First-principles data

BLYP gives the tetragonal Ru₂Al₃ (101) surface (No. 139) (film thickness 12.0 Å) a specific surface energy of 1.91 J/m².
MACE-MPA-0 (machine-learned potential) gives tetragonal La₉Ga₄ (No. 87) a volume per atom of 30.2 Å³ per atom.
HSE06 gives the (100) surface of Mg2Cd3Se2Te3 (I-4m2) (4.5 Å film) a nearest-neighbor distance averaged over all atoms of 2.652 Å, a height difference between the highest and lowest nuclei in the film of 3.042 Å and a shortest nearest-neighbor distance of 2.573 Å.
WC gives the monoclinic Zr₂Ti₂C₃ (001) surface (No. 12) (film thickness 15.8 Å) (remark: doubtful: it includes the strain energy of another functional's geometry) a specific surface energy of 2.27 J/m².
rev-vdW-DF2 predicts that the (110) surface of W5As4 (I4/m) (13.6 Å film) has a vacuum work function of 4.27 eV.
PBEsol predicts that a neutral missing barium atom (v_Ba) in monoclinic Cs₂BaI₄ (No. 12) (relative to the pure elements, supercell of 28 atoms) has a ΔE_f of 6.39 eV.
r2SCAN gives a neutral indium interstitial (Inᵢ) in trigonal Y₃PtAuAgIn₃ (No. 143) (supercell size: 27 atoms) a maximum host-atom displacement of 2.531 Å.
optB88-vdW gives a hafnium-on-tantalum substitution (Hf_Ta) in tetragonal YTaGe (No. 139) (sublattice concentration 1/10) a N(E) within ~0.4 eV of E_F of 0.902 states/eV per atom.
r2SCAN gives the tetragonal W₂Al₅ (100) surface (No. 127) (film thickness 18.2 Å) a nearest-neighbor distance averaged over all atoms of 2.659 Å, a height difference between the highest and lowest nuclei in the film of 17.32 Å and a shortest nearest-neighbor distance of 2.575 Å.
N12-SX gives a bromine-on-sulfur substitution (Br_S) (5-fold site) in orthorhombic Mn₂SnS₄ (No. 65) (sublattice concentration 1/16) (remark: doubtful) a M_tot per cell of 0.249 μ_B and a largest local spin magnetic moment μ_spin of 4.323 μ_B.
MS-B86bl gives the (100) surface of CaPbO3 (Pnma) (11.8 Å film) a theoretical minimum vertical band gap of 0.915 eV.
LDA predicts that the tetragonal PdCu₂ (001) surface (No. 139) (film thickness 8.9 Å) (remark: doubtful: it includes the strain energy of another functional's geometry) has a specific surface energy of 2.10 J/m².
r2SCAN gives the (110) surface of Mg4Pd5Bi (P4/mmm) (9.1 Å film) a specific surface energy of 1.01 J/m².
optB88-vdW predicts that a neutral missing gold atom (v_Au) (next to 7 Au, 1 Ba and 6 Pd) in monoclinic BaPd₅Au₇ (No. 5) (supercell size: 26 atoms) has a N(E) within ~0.4 eV of E_F of 0.538 states/eV per atom.
r2SCAN gives tetragonal ErCoC (No. 131) a magnetization M of 1.33 Bohr magnetons per atom.
PBEsol predicts that tetragonal ZrTiN₂ (No. 141) has a formation enthalpy of -1.86 eV/atom.
r2SCAN predicts that hexagonal RuB (ruthenium monoboride) (No. 194) has a volume per atom of 10.1 Å³ per atom.
LDA predicts that an arsenic-on-germanium substitution (As_Ge) (site 2 of 2) in orthorhombic Si₂CGe (No. 35) (25% As substitution) has a N(E) within ~0.4 eV of E_F of 0.143 states/eV per atom.
r2SCAN gives a neutral Cu vacancy in SrCuF4 (I4/mcm) (24-atom cell, from the pure elements) a ΔE_f of 5.17 eV.
r2SCAN predicts that monoclinic Ba₃STeSe (No. 10) has a length of lattice vector a of 8.219 Å, a cell length b of 4.743 Å, a lattice constant c of 11.65 Å, a ρ of 4.760 g/cm3, a nearest-neighbor distance averaged over all atoms of 3.318 Å and a β (conventional cell) of 90.00 °.
PBEsol gives an iron-on-tungsten substitution (Fe_W) in rhombohedral Zr₂W₂C₃ (No. 166) (sublattice concentration 1/8) a substitution energy E_sub of 1.12 eV.
r2SCAN predicts that hexagonal AcAt₃ (No. 176) has a m_e* of 0.76 mₑ.
r2SCAN+SOC predicts that a molybdenum-on-tungsten substitution (Mo_W) in hexagonal VW₂CN₂ (No. 187) (sublattice concentration 1/8) has a substitution energy E_sub of -0.21 eV.
r2SCAN predicts that Al7P2As5 (I-4m2) has a theoretical maximum gap around the Fermi energy of 1.781 eV and a theoretical electronic gap between occupied and empty levels of 1.781 eV.
r2SCAN gives Ca substituting for Mg (next to 2 Ag, 6 Au and 6 Mg) in Mg3Au2Ag2 (C2/m) (1 in 12) a substitution energy E_sub of 0.07 eV.
PBEsol gives a (100) film of HfWSi (about 10 Å thick) a length of lattice vector a of 3.483 Å, a cell length b of 8.133 Å, a nearest-neighbor distance averaged over all atoms of 2.550 Å and a z_max − z_min of the atomic positions of 9.282 Å.
PBEsol predicts that a neutral Zr-on-Pt antisite (next to 4 Pt, 7 Zn and 1 Zr) in ZrPt6Zn5 (C2/m) (36-atom cell, from the pure elements) has a ΔE_f of 0.89 eV.
HSE06 gives a neutral missing silver atom (v_Ag) in rhombohedral Rb₅AgSb₂ (No. 166) (supercell size: 32 atoms) a M_tot per cell of 1 μ_B and a largest local spin magnetic moment μ_spin of 0.264 μ_B.
HSE03 predicts that the (110) surface of Ba2AuP (Fm-3m) (8.3 Å film) has a CBM depth below vacuum of 2.50 eV.
HSE06 predicts that MgZrRhZn (F-43m) (remark: doubtful: it includes the strain energy of another functional's geometry) has a formation enthalpy of -0.55 eV/atom.
PBEsol gives an erbium-on-barium substitution (Er_Ba) (site 1 of 2) in orthorhombic Ba₂WO₅ (No. 62) (sublattice concentration 1/8) a substitution energy E_sub of 0.14 eV.
Experiment gives HfN (Fm-3m) a Poisson's ratio of 0.25 (cubic) and a Debye temperature of 421 K (B1, calorimetric, computed per mole of metal atoms, not per mole of all atoms, low-temperature specific heat). PBEsol predicts that rock-salt HfN (Fm-3m) has a ν_VRH of 0.256, an aggregate compressional wave velocity V_P of 6.017 km s⁻¹, a transverse acoustic velocity v_T in polycrystalline form of 3.445 km s⁻¹ and an elastic-constant Debye temperature T_D of 506.3 K.